Simulation summary

Compound  Case  Functional  Remark  Result
an adatom of F on free-standing monolayer 1T-SnSe2  -  HSE  the same atoms are lower as another defect; not checked against measurements  formation energy when neutral (from F2 gas) -0.98 eV
a-SiO₂ terminated by OH at an areal density of 4.1 nm⁻²  band of the rock of CH3 bonded to N (mixed with the antisymmetric deformation of CH3 bonded to N; the highest in wavenumber of 3 such; 2 modes per cell) at the reacting site before the step O-H* + O-Hf(C5H5)(NMe2)2* → (O)2Hf(C5H5)(NMe2)* + HNMe2 (earlier: HfCp(NMe2)3 binds at O-H and loses NMe2 as HNMe2), 1.5 nm² surface cell  rev-vdW-DF2  not checked against measurements; one small patch, and a learned potential made the glass  infrared intensity (per cell, field normal to the surface) 4.0 km/mol
gas-phase dissociative ionization e⁻ + CoCl2(OMe2) → CoCl(OMe2)⁺ + Cl + 2 e⁻  -  PBE0-D3(BJ)//ωB97X-D3(BJ)  not checked against measurements  thermochemical threshold energy at 0 K 10.90 eV
amorphous Ta2O5 with 4.7 OH per nm²  inhibitor layer of pyridine (bound by pyridine → pyridine*), 1.27 nm² cell, 0.8 molecules per nm²  r²SCAN+rVV10  one patch of a glass that a learned potential made; the slab has a lower form  highest occupied level of the slab (relative to vacuum) -6.48 eV; lowest unoccupied level of the slab (relative to vacuum) -2.77 eV